First-principles data

niobium oxide dichloride (NbOCl<sub>2</sub>) (#70) | r²SCAN+rVV10 | volume 21.9 A^3/atom
strontium iodide (SrI<sub>2</sub>) (#225) | DFT-r2SCAN | ion-clamped dielectric constant 3.65
CeZr<sub>2</sub>N<sub>4</sub> (#166) | DFT-HSE06 | calculated direct band gap 2.25 eV
Hg<sub>2</sub>SnF<sub>6</sub> (#12) | r²SCAN+rVV10 | crystal density 7.29 g cm⁻³ | formation energy ΔE<sub>cp</sub> relative to the most competing phases 45 meV/atom | cohesive energy 3.25 eV/atom